First-principles data

Compound & Symmetry & Functional & Remark & K_0 [GPa] & lab value \\
\hline
ordered Sn0.75Si0.25O2 & C2 & rigid-ion Morse (force field) & - & 156 & - \\
AuCu3Sn4 & C2/m & DFT-PBE & - & 77 & - \\
AlN & Fm-3m & DFT (LDA) & - & 267 & bulk modulus 221 GPa (rocksalt) \\
In2Ga3P2As3 & Cm & PET-OMat-S (machine-learned potential) & - & 59 & - \\
ordered AlAs0.75P0.25 & P-43m & PBE+D3(BJ) & - & 76 & - \\
SnPtS4 & P2/m & PBE+D3(BJ) & - & 45 & - \\
ordered ZrW0.5Mo0.5Al6 & Pmmm & EAM (force field) & doubtful: it relaxed to a cell whose proportions differ from the given one's by over 8% & 81 & - \\
YScTa2O8 & P2 & MACE-MPA-0 (machine-learned potential) & - & 145 & - \\
ordered Na0.5Li0.5Ta0.5Nb0.5O3 & R3 & DFT-PBE & - & 101 & - \\
Hf2Al3NbC6 & C2 & MACE-MPA-0 (machine-learned potential) & - & 193 & - \\
Sn2GeSi & Pmm2 & DFT-PBE & - & 47 & - \\
Ta3Nb2WC6 & P-62m & PET-OMat-S (machine-learned potential) & - & 290 & - \\